Compound & Space group & System & Method & Remark & Result & measured \\
\hline
Ga$_{2}$C & P$\bar{3}$m1 & - & hybrid DFT (HSE06) & - & energy of formation 0.6 eV/atom & - \\
Al$_{2}$AsSb & R3m & under uniaxial strain of +0.5% in the [11$\bar{2}$0] direction & DFT (r2SCAN) & - & lowest optical phonon at the zone centre (negative if imaginary) 64.62 cm⁻¹; mean lattice thermal conductivity at 300 K 46.09 W/(m K); lattice thermal conductivity across the c axis at 300 K 49.23 W/(m K); lattice thermal conductivity along the c axis at 300 K 39.79 W/(m K); mean lattice thermal conductivity at 300 K with a single isotope of each element 47.20 W/(m K) & - \\
InGa$_{6}$P$_{4}$Sb$_{3}$ & Cm & - & PET-OMat-S+D3(BJ) (machine-learned potential) & - & volume 24 Å³/atom & - \\
bct Si & I4/mmm & - & DFT-LDA & - & theoretical smallest direct gap 0.301 eV & Si (phase not stated): smallest direct gap 3.4 eV (4 K) \\
SnGe$_{4}$ & R3m & at p = 1.5 GPa & DFT (PBEsol) & - & volume 25 Å³/atom & - \\
Yb2ScInO & P4/mmm & - & DFT (PBEsol) & - & volume 20 Å³/atom & - \\
BaCa3Zn4Ge4 & C2/m & - & hybrid DFT (HSE06) & - & volume 24 Å³/atom & - \\
GeSi3 & Pmma & - & DFT (r2SCAN) & - & lattice constant a 3.886 Å; lattice constant b 3.888 Å; lattice constant c 10.97 Å; density 3.144 g/cm³; mean distance to the nearest neighbour 2.370 Å; shortest distance from Si to its first shell of neighbours 2.362 Å & - \\
InGa$_{6}$P$_{7}$ & Imm2 & (001) plane strained biaxially by +0.8% & DFT (PBEsol) & without LO-TO splitting & top optical phonon 376 cm-1 & - \\
double perovskite Ba$_{2}$YSbO$_{6}$ & - & - & DFT (r2SCAN) & - & theoretical smallest direct gap 4.759 eV & - \\
FeSi-type RuGe & - & (111) plane strained biaxially by +0.75% & DFT (PBEsol) & without LO-TO splitting & top optical phonon 300 cm-1 & - \\
NaBa$_{2}$AgBr$_{6}$ & R3 & - & DFT (r2SCAN) & without LO-TO splitting & top optical phonon 161 cm-1 & - \\
Ta$_{2}$W$_{3}$ & R$\bar{3}$m & - & EAM (force field) & without LO-TO splitting & top optical phonon 190 cm-1 & - \\
Ti$_{3}$Mo$_{2}$ & R$\bar{3}$m & - & hybrid DFT (HSE06) & - & energy of formation -0.1 eV/atom & - \\
Mg$_{4}$HgO$_{5}$ & C2/m & - & DFT (PBEsol) & - & energy of formation -2.2 eV/atom & - \\
stannite Ag$_{2}$CdGeSe$_{4}$ & - & - & ωB97X & - & theoretical band gap 4.9 eV & - \\